We ran WC on orthorhombic B₃NAs₂ [Imm2, no. 44] (remark: doubtful: the gap is so narrow that the bands may be inverted) and found that its mean electron mass is 0.41 electron masses.

When rhombohedral YSc₂In₂N₅ [R3̄m, no. 166] ([11̄00] axis strained uniaxially by -1%) is calculated with DFT (PBEsol) (remark: doubtful), the mean electron mass is 0.56 electron masses.

We ran PBE+D3(BJ) on orthorhombic Al₃B₅N₈ [Imm2, no. 44] (at a pressure of 1.5 GPa) and found that its mean electron mass is 0.86 electron masses.

When bulk Janus 3R-MoSSe ([112̄0] axis strained uniaxially by -2%) is calculated with DFT (r2SCAN) (remark: doubtful), the mean electron mass is 0.56 electron masses.

We ran PBE+D3(BJ) on rhombohedral La₂Se₃ [R3̄m, no. 166] and found that its mean electron mass is 0.96 electron masses.

When tetragonal Ca₄P₂O [I4/mmm, no. 139] ((110) plane strained biaxially by +2.25%, remaining dimensions unchanged) is calculated with rev-vdW-DF2, the mean electron mass is 0.28 electron masses.

We ran revPBE on Cd2SeS [Pmn21] (+1.5% biaxial strain in the (001) plane, other dimensions held) and found that its mean electron mass is 0.09 electron masses.

When rhombohedral PbSc₂Te₄ [R3̄m, no. 166] is calculated with LDA (VWN), the mean electron mass is 1.54 electron masses.

We ran DFT (LDA) on In5AlN6 [P31m] (remark: doubtful: the gap is so narrow that the bands may be inverted) and found that its mean electron mass is 0.05 electron masses.

When a 2D sheet of ordered In₀.₇₅Ga₀.₂₅Se₀.₇₅S₀.₂₅ (both in-plane lattice constants changed by +0.75%) is calculated with DFT (PBEsol), the mean electron mass is 0.20 electron masses.

When orthorhombic GaB₃N₂As₂ [Pmm2, no. 25] is calculated with DFT (LDA), the mean electron mass is 0.43 electron masses.

When cubic ZrSn₃C₄ [P4̄3m, no. 215] ([001] axis strained uniaxially by +1.5%) is calculated with DFT (PBEsol), the mean electron mass is 0.39 electron masses.